Simulation summary

Within PBEsol, VFeSb (F-43m, #216) is found to have a maximum zone-centre phonon frequency ω_max of the modelled cell of 331.2 1/cm.